Calculated properties

Formula  Symmetry  Functional  Result
Zr3Li4O8  No. 13  r²SCAN  formation energy per atom -3.06 eV atom⁻¹
WYN2  No. 2  r²SCAN  compression modulus 257 GPa